When InVO₄ (P-1) is calculated with r2SCAN, the ρ is 5.61 g/cm^3 and the cohesion energy is 5.30 eV/atom. In the lab, InVO4 (phase not stated) shows a density of 4.61 g/cm³ (crystalline phase). We ran r2SCAN on HgMnS₂ (R3m) and found that its ρ is 5.61 g/cm^3 and its cohesion energy is 3.04 eV/atom. When HfPdAuAl (F-43m) (NM calculation) is calculated with r2SCAN, the ρ is 12.43 g/cm^3, the cohesion energy is 5.05 eV/atom and the N(EF) is 0.405 per eV per atom. When CuCoIn₂Se₅ (P1) is calculated with r2SCAN+rVV10, the ρ is 5.93 g/cm^3, the energy above the convex hull of competing phases is 44 meV per atom and the cohesion energy is 3.59 eV/atom.